DFT results

isolated neutral Y–Lu atom pair, lowest electronic state found, spin-unrestricted by scalar-relativistic r²SCAN -> expectation value of S² (2.4 Å apart) 6.08, expectation value of S² (2.6 Å apart) 6.04